DFT results

[HSE06] 4H-SiC in No. 186, chlorine replacing carbon paired with vanadium replacing silicon, 4H polytype, charge -1, spin 3/2, on the hexagonal site of C and the hexagonal site of Si, about Cs symmetry, nucleus: Cl with 2 Si at 2.19 to 2.20 Å and 1 V at 2.34 Å, part of the defect, 2.34 Å from the atom with the most spin (remark: the isotropic part lacks core polarization; in a test radical the isotropic part was over 25% off the all-electron value): isotropic hyperfine parameter A_iso of chlorine-35 = 6.57 MHz, axial part b of the chlorine-35 hyperfine interaction (where A∥ = a + 2b) = 0.55 MHz
[PBEsol on HSE06 geometries] monoclinic ZrO2, chlorine replacing oxygen paired with fluorine replacing oxygen, charge +1, spin 1/2, on the O site with 3 Zr at a mean 2.09 Å and the O site with 3 Zr at a mean 2.09 Å, about C1 symmetry, nucleus: Cl with 3 Zr at 2.45 to 2.64 Å, 1 F at 2.61 Å and 3 O at 2.69 to 2.79 Å, part of the defect, 2.45 Å from the atom with the most spin (remark: the isotropic part lacks core polarization; in a test radical the isotropic part was over 25% off the all-electron value): isotropic hyperfine parameter A_iso of chlorine-35 = -1.23 MHz, axial part b of the chlorine-35 hyperfine interaction (where A∥ = a + 2b) = 0.95 MHz